rhombohedral YRbS₂ (R3̄m), point defect V_S×, 28-atom simulation cell
functional: PBE
remark: doubtful
total spin magnetic moment of the cell: 0.182 μ_B
maximum site-projected spin moment: 0.011 μ_B

hexagonal MoWS₂Se₂ (P6̄m2), point defect Ga_W, 1 out of 4
functional: LDA
remark: doubtful: the moment doesn't fit the electron count, so bands are partly filled on this k-mesh
total spin magnetic moment of the cell: 0.502 μ_B
maximum site-projected spin moment: 0.041 μ_B

alpha-germanium telluride, point defect Te_Ge×, 32-atom simulation cell
functional: PBE
total spin magnetic moment of the cell: 0.035 μ_B
maximum site-projected spin moment: 0.011 μ_B

bismuth sulfide, point defect Sb_S (3-fold site) in a sheet, 1 out of 18
functional: LDA
total spin magnetic moment of the cell: 1 μ_B
maximum site-projected spin moment: 0.689 μ_B

y-yttrium disilicate, point defect Al_Si (site 2 of 2), 1 out of 8
functional: PBEsol
remark: doubtful
total spin magnetic moment of the cell: 1 μ_B

orthorhombic SiS2 (Ibam), P substituting for S, 1 in 24
functional: PBE+D3(BJ)
total spin magnetic moment of the cell: 1.001 μ_B
maximum site-projected spin moment: 0.313 μ_B

GeSi2N4 (Pm), neutral N vacancy (site 8 of 8), 28-atom cell
functional: PBEsol
remark: doubtful
total spin magnetic moment of the cell: 0.457 μ_B
maximum site-projected spin moment: 0.100 μ_B

YSc2N3 (I4/mmm), C substituting for N (next to 5 Sc and 1 Y), 1 in 15
functional: mBJ
total spin magnetic moment of the cell: 1 μ_B
maximum site-projected spin moment: 0.352 μ_B

HfO2 (P42/nmc), Ta substituting for Hf, 1 in 8
functional: PBEsol
total spin magnetic moment of the cell: 1 μ_B
maximum site-projected spin moment: 0.678 μ_B

YAlO3 (R32), Hf substituting for Y, 1 in 8
functional: WC
total spin magnetic moment of the cell: 1 μ_B
maximum site-projected spin moment: 0.413 μ_B

monoclinic TiZrHf₂O₈ (Pm), point defect Ta_Hf (site 1 of 2), 1 out of 4
functional: RPBE
total spin magnetic moment of the cell: 1 μ_B
maximum site-projected spin moment: 0.523 μ_B

AlSb (P3m1), neutral Al vacancy, under +2.25% of biaxial strain in the (0001) plane, 36-atom cell
functional: PBE
remark: doubtful: the moment doesn't fit the electron count, so bands are partly filled on this k-mesh
total spin magnetic moment of the cell: 1.368 μ_B
maximum site-projected spin moment: 0.310 μ_B

PbClI (Pnma), Se substituting for Cl, 1 in 8
functional: r2SCAN
total spin magnetic moment of the cell: 1 μ_B
maximum site-projected spin moment: 0.364 μ_B

triclinic Al₃GaMg₂O₈ (P1), point defect Ge_Al (site 3 of 3), 1 out of 6
functional: HSE06
remark: doubtful
total spin magnetic moment of the cell: 0.500 μ_B
maximum site-projected spin moment: 0.183 μ_B

hexagonal Ge₃Si₃N₈ (P6̄), point defect V_N× (next to 3 Si), 28-atom simulation cell
functional: LDA
remark: doubtful
total spin magnetic moment of the cell: 1 μ_B

tetragonal cadmium chromium selenide (I4₁/amd), point defect Fe_Cd, 1 out of 4
functional: PBEsol
total spin magnetic moment of the cell: 28 μ_B
maximum site-projected spin moment: 3.109 μ_B